(101)-oriented alpha-cristobalite SiO2 with 4.9 Q3 Si-OH surface sites per nm², band of the bend of OH bonded to Si (mixed with the Si-O stretch of OH bonded to Si; motion of the slab's own bonds; the higher in wavenumber of 2 such; 2 modes per cell) at the reacting site before the step O-SiMe3* + SiCl4 → O-SiCl3* + SiMe3Cl (earlier: SiMe3(NMe2) binds at O-H and loses NMe2 as HNMe2), 1.6 nm² per periodic cell
functional: DFT-PBEsol
remark: such values missed their lab check in r2SCAN+rVV10
intensity-weighted centroid of the harmonic frequencies: 978 cm^-1

(0001) face of beta-Si3N4 carrying 6.0 OH sites and 6.0 NH sites per nm², band of the O-H stretch of OH bonded to Si (one mode per cell) at the reacting site after the step O-H* + HfCl4 → O-HfCl3* + HCl, 1.5 nm² per periodic cell
functional: rev-vdW-DF2
remark: such values missed their lab check in r2SCAN+rVV10; the product may have lower forms
harmonic vibrational frequency: 3675 cm^-1

GaN(10-10) with all Ga on-top sites singly occupied by OH and all N on-top sites by H, band of the antisymmetric Ga-N stretch of NH bonded to three Ga (mixed with the Ga-O stretch of OH bonded to Ga; 11 modes per cell), 1.0 nm² per periodic cell
functional: r2SCAN+rVV10
remark: less sure, as it couples to atoms that were held
intensity-weighted centroid of the harmonic frequencies: 597 cm^-1
ν̃_harm with H replaced by ²H: 553 cm^-1

amorphous InGaZnO4 with 6.9 OH per nm², band of the rock of CH3 bonded to Al (the higher in wavenumber of 2 such; 2 modes per cell) at the reacting site after the step O-H* + AlMe3 → O-AlMe2* + CH4, 1.2 nm² cell
functional: r2SCAN+rVV10
remark: such values missed their lab check in r2SCAN+rVV10; one small patch, and a learned potential made the glass; the product may have lower forms
intensity-weighted centroid of the harmonic frequencies: 702 cm^-1

hydroxylated m-HfO2(-111) (2.3 terminal OH and 2.3 μ-OH per nm²), band of the twist of CH2 bonded to Al and C (mixed with the rock of CH3 bonded to C; one mode per cell) at the reacting site after the step O-H* + AlEt3 → O-AlEt2* + C2H6, 1.3 nm² per periodic cell
functional: DFT-PBEsol
remark: such values missed their lab check in r2SCAN+rVV10; the product may have lower forms
harmonic vibrational frequency: 1200 cm^-1

molybdenite (molybdenum disulfide) (space group P63/mmc, #194), rhenium–nitrogen defect pair (Re_Mo–N_S), 2H polytype, at the measured lattice, charge 0, Cs symmetry, local vibrational mode: the 3rd highest of 4
functional: DFT-PBEsol
harmonic frequency: 541 cm^-1

bare Ge(100), with buckled dimers (p(2×2)), band of the C-H stretch of CH3 bonded to N (the 2nd highest in wavenumber of 3 such; 2 modes per cell) at the reacting site after the step Hf(NMe2)4 → Hf(NMe2)3* + NMe2*, 1.3 nm² cell
functional: rev-vdW-DF2
remark: the product may have lower forms
intensity-weighted centroid of the harmonic frequencies: 2810 cm^-1

pristine Ru(0001), band of the symmetric N-C stretch of CH3 bonded to N (one mode per cell) at the reacting site before the step NMe2* → MeN=CH2* + H* (earlier: NMe2 is adsorbed alone), 1.0 nm² per periodic cell
functional: r2SCAN+rVV10
remark: such values missed their lab check in r2SCAN+rVV10
harmonic vibrational frequency: 924 cm^-1
ν̃_harm with H replaced by ²H: 804 cm^-1

H-terminated Si(110) (apart from the reaction site), band of the Si-H stretch of SiH bonded to three Si (4 modes per cell) at the reacting site after the step SiCl4(g) → SiCl3* + Cl* (at two bonded surface atoms (bare Si and bare Si)), 1.3 nm² per periodic cell
functional: DFT-PBEsol
remark: the product may have lower forms
intensity-weighted centroid of the harmonic frequencies: 2118 cm^-1

pristine Mo(110), band of the rock of CH3 bonded to Ga and Mo (the lower in wavenumber of 2 such; one mode per cell) at the reacting site after the step GaMe3 → GaMe2* + Me*, 1.1 nm² per periodic cell
functional: DFT-PBEsol
remark: such values missed their lab check in r2SCAN+rVV10; the product may have lower forms
harmonic vibrational frequency: 579 cm^-1